Simulation summary

[r²SCAN+rVV10 with HSE06 band edges] monoclinic HfZrO4(001) [ferroelectric hafnia (100)] on a Ca3VN3(100) substrate: valence-band offset (HfZrO4 minus Ca3VN3) = -4.42 eV, conduction-band offset (HfZrO4 minus Ca3VN3) = -0.61 eV
[r²SCAN with hybrid band edges] GaN/amorphous La0.8Be0.2O1.4 interface (remark: a learned potential made the glass; this method failed a lab check: barrier for electrons): ΔE_c (La0.8Be0.2O1.4 relative to GaN) = 1.641 eV
[r²SCAN+rVV10] W2C(010)/Ag2GeO3(010) stack (remark: this method failed a lab check: work of separation): interfacial work of separation = 3.29 J/m2
[r²SCAN+rVV10 with HSE06 band edges] cubic ZnS(110) on an YScO3(100) substrate: valence-band offset (ZnS minus YScO3) = 1.69 eV, conduction-band offset (ZnS minus YScO3) = -1.21 eV
[a dielectric-dependent hybrid with spin–orbit coupling] interface of Na0.5Ag0.5Ta0.75Sb0.25O3 with KTaO3, pseudomorphic on KTaO3(001) (remark: this method failed a lab check: barrier for electrons): conduction-band offset (KTaO3 minus Na0.5Ag0.5Ta0.75Sb0.25O3) = -0.314 eV
[r²SCAN with HSE06 band edges] Mg on top of ZnSe(001) (remark: this method failed a lab check: a barrier's change between two contacts on one III–V crystal; this method failed a lab check: a barrier's change between two nitrides or other such compounds on Si or Ge): Schottky barrier to the conduction band = 0.65 eV, Schottky barrier to the valence band = 1.64 eV [lab value: Mg on ZnSe: Schottky barrier for electrons = 0.49 eV (300 K, n-type, highest reported value)]
[r²SCAN with HSE06 band edges] Co3W on amorphous SiO2 (remark: a learned potential made the glass; doubtful): Schottky barrier to the valence band = 5.059 eV
[r2SCAN] WSi2 on top of Si(110), with Bi segregated at the interface: interfacial energy = 1.90 J/m2
[r²SCAN with HSE06 band edges] LaB6 on top of Si(111) (remark: this method failed its lab check): Schottky barrier to the conduction band = 0.46 eV, Schottky barrier to the valence band = 0.66 eV
[r²SCAN+rVV10] ErMg(100)/Cu3NbSe4(100) stack: minimum interfacial distance = 2.60 Å, interface dipole = -1.79 eV
[r²SCAN+rVV10 with HSE06 band edges] P63mc CdS(10-10) on Pnma Ca2Ge(001): valence-band offset (CdS minus Ca2Ge) = -2.46 eV, conduction-band offset (CdS minus Ca2Ge) = -0.96 eV
[r2SCAN] Cu on top of α-Ga2O3(0001): interfacial energy = 1.81 J/m2
[r²SCAN with HSE06 band edges] Sc on top of 3C-SiC(110) (remark: this method failed its lab check): Schottky barrier to the conduction band = 0.58 eV, Schottky barrier to the valence band = 1.64 eV
[r²SCAN+rVV10] HfSiS(001)/ZnGeO3(0001) stack: minimum interfacial distance = 2.51 Å, interface dipole = -0.69 eV
[r²SCAN+rVV10] ZrW2(111)/ZnF2(101) stack (remark: this method failed a lab check: work of separation): interfacial work of separation = 3.01 J/m2
[r²SCAN+rVV10] Pnma NiSi(111) on P4/mmm TiAl(101): interfacial work of separation = 3.55 J/m2, minimum interfacial distance = 2.19 Å, work function difference (NiSi minus TiAl) = 0.11 eV
[HSE06] ZnSiAs2(110) on a ZnSnP2(110) substrate (remark: not checked against measurements): valence-band offset (ZnSiAs2 minus ZnSnP2) = 0.18 eV, conduction-band offset (ZnSiAs2 minus ZnSnP2) = 0.15 eV
[r²SCAN+rVV10] BeO(10-10)/BiSe2(10-1) stack: interfacial work of separation = 0.49 J/m2, minimum interfacial distance = 2.41 Å, interface dipole = -0.02 eV
[r2SCAN] Zr on top of c-BN(001): interfacial energy = 1.75 J/m2
[r²SCAN with HSE06 band edges] CoSi2 on top of Si(111), with F segregated at the interface (remark: this method failed its lab check): Schottky barrier to the conduction band = 0.20 eV, Schottky barrier to the valence band = 0.92 eV
[r2SCAN] MoSi3/amorphous ZrO2 gate stack (remark: a learned potential made the glass): metal work function after separation from the dielectric = 4.691 eV, unrelaxed W_ad = 1.843 J/m2
[r²SCAN+rVV10] orthorhombic BaTiO3(100)/BiSe2(100) stack: interfacial work of separation = 0.80 J/m2, minimum interfacial distance = 2.26 Å, interface dipole = -0.86 eV
[r²SCAN+rVV10] Ru(0001)/W2C(010) stack: interfacial work of separation = 5.52 J/m2, minimum interfacial distance = 2.08 Å, work function difference (Ru minus W2C) = 0.43 eV
[r²SCAN with HSE06 band edges] crystalline Nb3Zn/amorphous ZrO2 gate stack, with 4.5 interfacial O atoms per nm² (remark: a learned potential made the glass; doubtful): Schottky barrier to the valence band = 3.979 eV